Calculated properties

Within r²SCAN+rVV10, a single Pt adatom at a B step (with a triangular microfacet) of Hf(0001) (remark: this method missed its lab check on metal adatoms; the slab's magnetism may be an artefact) is found to have an adatom adsorption energy at the lower step edge, referenced to the isolated atom (negative if bound) of -8.297 eV.

a stepped Ni(100) surface with a single Sn adatom at a close-packed step was studied in r²SCAN+rVV10 (remark: this method missed its lab check on metal adatoms), where its adatom adsorption energy at the lower step edge, referenced to the isolated atom (negative if bound) equals -5.251 eV.

a single Sn adatom at a close-packed step of Nb(110) was studied in RPBE (remark: the same calculation in r2SCAN+rVV10 missed its lab check on metal adatoms; the slab's magnetism may be an artefact), where its adatom adsorption energy at the lower step edge, referenced to the isolated atom (negative if bound) equals -4.382 eV.

Within PBEsol, an isolated W atom adsorbed at the B-type ledge of Ir(111) (triangular microfacet geometry) (remark: the same calculation in r2SCAN+rVV10 missed its lab check on metal adatoms; the adatom is metastable, as it's lower once it enters or rearranges the surface) is found to have an adatom adsorption energy at the lower step edge, referenced to the isolated atom (negative if bound) of -8.620 eV.